Calculations on one B dopant at a first-layer Ru lattice site of the Ru(10-10) slab with rev-vdW-DF2 yield a height of B above the clean surface's top atoms of -0.55 Å, a displacement of B from the lattice site of 0.55 Å, a distance from B to the nearest Ru of 2.20 Å, a Bader charge of B of -0.18 e and a largest displacement of a host atom of 0.11 Å.
With rev-vdW-DF2, we obtain for B substituting for one Co atom in the top layer of Co/Si-terminated CoSi2(110) a height of B above the clean surface's top atoms of -0.20 Å, a displacement of B from the lattice site of 0.20 Å, a distance from B to the nearest Si of 2.18 Å, a Bader charge of B of -1.34 e and a largest displacement of a host atom of 0.11 Å.
With rev-vdW-DF2, we obtain for the transition state for diffusion of B into the Mo(110) surface (1.8 B atoms/nm², between its most stable site up to 2.15 Å deep and that 2.15 to 4.3 Å deep) a height of B above the clean surface's top atoms of -2.70 Å, a distance from B to the nearest Mo of 2.11 Å and a Bader charge of B of -0.73 e.
Calculations on subsurface interstitial B under the Ta(110) surface (1.6 B atoms/nm², most stable site 2.15 to 4.3 Å deep) with rev-vdW-DF2 yield a height of B above the clean surface's top atoms of -3.37 Å, a distance from B to the nearest Ta of 2.11 Å and a Bader charge of B of -1.49 e.
Calculations on B in place of one Si atom 0.6 Å below the Co/Si-terminated CoSi(100) surface with rev-vdW-DF2 yield a height of B above the clean surface's top atoms of -1.06 Å, a displacement of B from the lattice site of 0.47 Å, a distance from B to the nearest Co of 2.06 Å, a distance from B to the nearest Si of 2.42 Å, a Bader charge of B of -0.21 e and a largest displacement of a host atom of 0.16 Å.
Calculations on B in place of one Rh atom 2.2 Å below the Rh(111) surface (B relaxes off the site) with rev-vdW-DF2 yield a height of B above the clean surface's top atoms of -1.35 Å, a displacement of B from the lattice site of 1.29 Å, a distance from B to the nearest Rh of 2.01 Å, a Bader charge of B of 0.42 e and a largest displacement of a host atom of 0.11 Å.
With rev-vdW-DF2, we obtain for the B_Sc defect 0.2 Å beneath the Al/Sc-terminated (111) surface of Al3Sc (B moves off-site on relaxation) (remark: metastable, as a structure with a displaced host atom lies lower) a height of B above the clean surface's top atoms of -1.01 Å, a displacement of B from the lattice site of 1.71 Å, a distance from B to the nearest Al of 2.09 Å, a distance from B to the nearest Sc of 2.46 Å, a Bader charge of B of -2.71 e and a largest displacement of a host atom of 0.16 Å.
Calculations on the transition state for B diffusion into Ni/Si-terminated NiSi(111) (axes b < a < c, 1.3 B atoms/nm², between its most stable site on the surface and that up to 2.15 Å deep) with rev-vdW-DF2 yield a height of B above the clean surface's top atoms of -0.66 Å, a distance from B to the nearest Si of 1.95 Å, a distance from B to the nearest Ni of 2.03 Å and a Bader charge of B of -1.20 e.